DFT results

formula	symmetry	method	remark	directionally averaged hole effective mass (harmonic mean) [m0]
PbMgSSe	P63mc	rev-vdW-DF2	-	0.702
Zn3CdSnSiO8	R3m	DFT (PBEsol)	doubtful	2.110